Ca2Au2MgZn3Ga2 [C2] was studied in r2SCAN meta-GGA (remark: doubtful: the cell and its end members may not have kept one structure), where its energy of mixing from CaAuZn2Ga and CaAuMg2Ga in the I4mm structure equals -2.322 meV/atom.